According to optB88-vdW, ordered GaSe0.5S0.5 (space group P-6m2) (-0.8% uniaxial deformation along [11-20]) has a theoretical bandgap of 0.92 eV. According to rVV10, Zn3Sb2 (space group Pn-3m) (remark: doubtful: it includes the strain energy of another functional's geometry) has a ΔEf of 0.15 eV atom⁻¹. In experiments on Zn3Sb2 (phase not stated), the formation enthalpy is -30.5 kJ/mol (298 K). At the rVV10 level, Hf2Cd (space group I4/mmm) shows a volume per atom of 22.0 Å³/atom. At the r2SCAN+rVV10 level, ScPtZn (space group Cmcm) shows an average DOS within approximately ±0.2 eV of the Fermi level of 0.458 states/eV per atom. At the DFT-PBE level, Sr2TiNbO6 (space group P4/mmm) ((100)-plane biaxial strain: +0.8%) shows a cell length c of 8.065 Å, a density of 5.268 g/cm^3, an average distance from each atom to its closest neighbor of 2.152 Å, a shortest Ti–neighbor distance in the first coordination shell of 1.994 Å, a maximum distance from Ti to its first-shell neighbors of 2.019 Å and an out-of-plane strain normal to (100) of -0.427 %. At the Stillinger-Weber (force field) level, a sheet of WSTe (biaxially strained in plane by +0.5%) shows a lowest q = 0 optical phonon frequency ν_opt (minus sign if imaginary) of 140.6 cm-1. At the RPBE level, Y2Re2AlSb (space group Amm2) (on the lattice of Y2Mn2AlSb) shows a theoretical bandgap of 0.00 eV. At the PET-OMat-S (machine-learned potential) level, MoFe2B4 (space group Immm) ((100)-plane biaxial strain: +2.25%) shows a strain-induced change in total energy of 14.60 meV/atom and an average of the two in-plane principal stresses (tension taken as positive) of 11.75 GPa. At the DFT-PBEsol level, TaNbMo2Al12 (space group Pmmm) ((001)-plane biaxial strain: +3%) shows a volume per atom of 15.9 Å³/atom. At the DFT-r2SCAN level, ordered Ta0.5Nb0.5N (space group C2/m) ([001], [010] shear strain component = +4.5%) shows an average distance from each atom to its closest neighbor of 2.128 Å, a shortest Nb–neighbor distance in the first coordination shell of 2.165 Å and a maximum distance from Nb to its first-shell neighbors of 2.373 Å. At the PBE+D3(BJ) level, InGa3Se3S (space group P3m1) shows a unit cell dimension a of 3.787 Å, a cell length c of 15.97 Å, a density of 4.962 g/cm^3, an average distance from each atom to its closest neighbor of 2.490 Å, a shortest S–neighbor distance in the first coordination shell of 2.404 Å and a maximum distance from S to its first-shell neighbors of 2.404 Å. At the PBE+D3(BJ) level, NbMoS4 (space group P-3m1) (remark: doubtful: the average over energy may be far from the value at the Fermi level itself, and can even change the other way) shows an average DOS within approximately ±0.4 eV of the Fermi level of 0.351 states/eV per atom. At the DFT-PBE level, InGaAl2N4 (space group Cm) (under biaxial strain of +2% in the (001) plane, other dimensions fixed) shows a harmonic mean of the directional hole effective masses of 0.476 m_e, a strain-induced change in total energy of 11.23 meV/atom and an average of the two in-plane principal stresses (tension taken as positive) of 7.017 GPa. According to DFT-r2SCAN, SnCdSeTe (space group R3m) has an average DOS within approximately ±0.2 eV of the Fermi level of 0.074 states/eV per atom. According to SevenNet-l3i5 (machine-learned potential), W2CoPt (space group Pmm2) has a ΔEf of -0.07 eV atom⁻¹. According to DFT-PBE, ordered Mg0.5Zn0.5O (space group R3m) ((0001)-plane biaxial strain: +2%) has an ε(0) of 8.3. At the DFT-PBEsol level, MnTe (space group I-4m2) (P = 6 GPa) (remark: doubtful) shows a unit cell dimension a of 4.313 Å and a cell length c of 5.589 Å. According to DFT-PBEsol, ordered Hf0.5Ti0.5O2 (space group C2/m) ((001)-plane biaxial strain: +0.8%) (remark: doubtful) has a harmonic mean of the directional hole effective masses of 1.880 m_e. At the DFT-PBEsol level, BaSrTi2O6 (space group Amm2) ((001)-plane biaxial strain: +1%) shows a strain-induced change in total energy of 2.532 meV/atom and an average of the two in-plane principal stresses (tension taken as positive) of 3.524 GPa. At the WC level, IrCo2Ni (space group P4/mmm) (P = 8 GPa) shows a net magnetic moment μ of 0.93 Bohr magnetons per atom. According to DFT-PBE, rutile VO2 (space group P42/mnm) (+2.4% uniaxial strain along [001], other dimensions held) has a net magnetic moment μ of 0.33 Bohr magnetons per atom. At the PBE+U level, LiVC2O6 (space group R-3) shows a volume per atom of 9.7 Å³/atom. At the DFT (LDA) level, ScZn2 (space group I4/mmm) shows a volume per atom of 15.3 Å³/atom. According to r2SCAN+D3(BJ)-ATM, InGaSe3 (space group R32) has a ΔEf of -0.56 eV atom⁻¹. According to rev-vdW-DF2, ZrSn2S3Se3 (space group Cm) (remark: doubtful: the gap is so narrow that the bands may be inverted) has an average electron effective mass of 0.73 m_e. According to DFT-r2SCAN, Co2V4O13 (space group C2/m) has a largest on-site spin moment of 2.530 Bohr magnetons. According to DFT-r2SCAN, stannite Cu2CdSnS4 has a volume per atom of 21.2 Å³/atom. According to LDA+U, TiO2 (space group P3221) (in the unit cell of GeO2) (remark: doubtful) has an average electron effective mass of 2.25 m_e. In experiments on unstrained TiO2 (anatase, I41/amd), the electron mass is 1 m_e (smallest effective mass, slightly oxygen-deficient). At the PBE+D4 level, MgCdZn2O4 (space group Cm) ((001)-plane biaxial strain: -2%) shows an average electron effective mass of 0.16 m_e. According to DFT (LDA), SbBN2 (space group Amm2) (on the lattice of AlBN2) has an average DOS within approximately ±0.2 eV of the Fermi level of 0.505 states/eV per atom and a mean carrier speed at the Fermi energy of 5.040 10⁵ m/s. At the PET-MAD-S 1.6 (machine-learned potential) level, delafossite CuInO2 (space group R-3m) ((10-10)-plane biaxial strain: -1.6%) shows a strain-induced change in total energy of 6.020 meV/atom and an average of the two in-plane principal stresses (tension taken as positive) of -4.482 GPa. At the PBE+U level, Gd4IrNi6Si6 (space group Im-3m) shows a ΔEf of -0.70 eV atom⁻¹.